{"formula": "CoPdNi4", "sg": "P3m1", "xc": "PET-OMat-S (machine-learned potential)", "incompressibility [GPa]": 195}